According to DFT (LDA), MnP in Pnma has a formation energy of -0.8 eV per atom. When it is measured, the formation enthalpy is -23 kcal/mol (298 K).

According to PBE+D3(BJ), W3Nb2S5Se5 in Cm has a formation energy of -0.9 eV per atom.

According to DFT-PBE, ordered InGa0.5Al0.5O3 in Cm has a formation energy of -1.9 eV per atom.

At the DFT-PBEsol level, SnGeSi2O8 in C2 shows a formation energy of -2.2 eV per atom.

According to DFT (LDA), Pt3CaBaO8 in R3m has a formation energy of -1.6 eV per atom.

According to DFT-PBEsol, ordered Nb0.5Ta0.5VSe4 in P-1 has a formation energy of -0.6 eV per atom.

At the r²SCAN+rVV10 level, a 2D sheet of 1T-HfSe2 (1 monolayer) (remark: doubtful: it includes the strain energy of another functional's geometry) shows a formation energy of -1.5 eV per atom.

According to PET-OMat-S (machine-learned potential), Ni2PtPd3Co2 in Amm2 has a formation energy of 0.0 eV per atom.